Task: estimate the PET-OMAD-S (machine-learned potential) result for Y3In2Ga3N8 (space group #8).
Answer: average volume per atom 12.2 A^3/atom

Task: estimate the MACE-MPA-0 (machine-learned potential) result for BaSrZrTiO6 (space group #47).
Answer: average volume per atom 13.9 A^3/atom

Task: estimate the MACE-MPA-0 (machine-learned potential) result for CdCoTe2 (space group R3m) (remark: not the ground state).
Answer: average volume per atom 30.2 A^3/atom

Task: estimate the WC result for MgZnSe2 (space group P-4m2).
Answer: average volume per atom 24.2 A^3/atom

Q: What does GGA-PBEsol give for KLiTa2O6 (space group #25)?
A: The average volume per atom is 12.5 A^3/atom.

Task: estimate the GGA-PBE result for CdMg4O5 (space group #8).
Answer: average volume per atom 13.1 A^3/atom

Task: estimate the GFN1-xTB (tight binding) result for Ga2Al2As3P (space group #6).
Answer: average volume per atom 22.5 A^3/atom

Task: estimate the GFN1-xTB (tight binding) result for GeSi5 (space group #12).
Answer: average volume per atom 22.4 A^3/atom